PET-MAD-S 1.6 (machine-learned potential) predicts that the (100) surface of In2Al3Sb5 (space group I-4m2) (8.9 Å film) has a surface energy of 0.56 J/m^2.
r2SCAN meta-GGA gives a neutral vacant Zn site (VZn) (site 3 of 3) in ordered Cd0.625Zn0.375S0.125Se0.875 (space group R3m, #160) (periodic cell with 48 atoms) an average nearest-neighbor outward relaxation at the defect site of -0.006 angstrom and a displacement d_max of the most displaced host atom of 0.113 angstrom.
optPBE-vdW predicts that S substituting for Cl (site 3 of 3) in a sheet of VNICl3 (8.33% S) (remark: doubtful) has a CBM depth below vacuum of 6.27 eV.
MACE-MPA-0 (machine-learned potential) gives the (100) facet of FeRh2Ge (space group I4/mmm, #139) (slab thickness = 7.9 Å) a surface energy of 1.71 J/m^2.
SevenNet-0 (machine-learned potential) predicts that the (100) facet of SrAu2P (space group I-4m2, #119) (slab thickness = 4.3 Å) has a surface energy of 0.56 J/m^2.
GGA-PBEsol gives substitutional As on the O site (As_O) (2-fold site) in CoVO4 (space group Cmcm, #63) (1 out of 24) a length of lattice vector a of 5.466 angstrom, a b lattice parameter of 8.390 angstrom, a c lattice constant of 5.934 angstrom, a mean dopant–neighbour distance over the 2 closest atoms of 1.882 angstrom and a change in average atomic volume of 7.691 %.
HSE06 hybrid DFT gives substitutional O on the B site (OB) in YIr4B4 (space group P42/n, #86) (1 out of 16) (remark: doubtful: it includes the strain energy of another functional's geometry) a ΔE_sub of -0.07 eV.
HSE06 hybrid DFT predicts that the (11-20) facet of ordered LaTe0.75S0.25 (space group R-3m, #166) (slab thickness = 10.9 Å) has a vacuum work function of 2.59 eV.
GGA-PBEsol gives the (001) facet of germanium dioxide (GeO2) (space group Pnma, #62) (slab thickness = 12.2 Å) a VBM depth below vacuum of 7.18 eV.
GGA-PBEsol gives Ca6Mg2O (space group Fm-3m, #225) a min. optical phonon freq. at Γ (imag. as negative) of 42.61 cm⁻¹.
GGA-PBEsol gives a neutral vacant Se site (VSe) (site 2 of 3) in a sheet of ordered W0.5Mo0.5S0.5Se1.5 (periodic cell with 36 atoms) (remark: doubtful) a VBM depth below vacuum of 5.53 eV.
GGA-PBEsol gives the (11-20) facet of TaNiSi (space group R-3m, #166) (slab thickness = 5.8 Å) a vacuum work function of 4.44 eV.
DFT-LDA predicts that Hf3Zr2CN4 (space group C2/m, #12) has a mean density of states in a window of roughly ±0.4 eV centred on E_F of 0.289 states/eV per atom.
vdW-DF-cx gives substitutional O on the N site (ON) in BaPdN (space group P42/mmc, #131) (1 out of 8) (remark: doubtful: it includes the strain energy of another functional's geometry) a ΔE_sub of -2.53 eV.
GGA-PBEsol gives the (110) surface of Ti4NiZn (space group P4/mmm) (4.2 Å film) a mean density of states in a window of roughly ±0.2 eV centred on E_F of 1.393 states/eV per atom.
PBEsol+DMFT predicts that Ta substituting for Ti in TiWPt2Si4 (space group P4/mmm) (1 in 4) has a highest long-lived on-site d-electron moment in the paramagnetic (PM) phase of 0.179 μB and a maximum instantaneous local moment of a d shell of 1.637 μB.